Simulation summary

When the etch step (*O)2SiF2 + COF2(g) → (*O)SiF3 + *OCOF (COF2 breaking the Si-O back bond) on amorphous SiO2 with 4.1 F per nm² (at the Si that starts bonded to F at 1.56, F at 1.58, O at 1.60 and O at 1.61 Å, whose 1.61 Å bond breaks, 1.45 nm² cell) is calculated with r2SCAN+rVV10 (remark: one patch of a glass that a learned potential made; one site of one small amorphous model; the surface is metastable, as it has a lower form), the Si-F distance at the transition state (a bond that the reaction forms) is 1.87 Å, the O-C distance at the transition state (a bond that the reaction forms) is 1.64 Å, the fluorine–carbon separation in the transition state for the bond that breaks is 1.68 Å, the silicon–oxygen separation in the transition state for the bond that breaks is 1.76 Å and the lower bound on the imaginary frequency of the transition state is 311 1/cm. When the etch step (*Si)SiH(OH)2 + HF(g) → *SiH + SiHF(OH)2(g) (HF breaking the last Si-Si back bond) on (111) surface of silicon with every outermost atom terminated by a single hydrogen atom (1.15 nm² cell) is calculated with r2SCAN+rVV10, the Si-F distance at the transition state (a bond that the reaction forms) is 2.04 Å, the Si-H distance at the transition state (a bond that the reaction forms) is 1.76 Å, the fluorine–hydrogen separation in the transition state for the bond that breaks is 1.24 Å, the TS bond distance of the Si–Si bond cleaved in the reaction is 2.68 Å and the lower bound on the imaginary frequency of the transition state is 930 1/cm.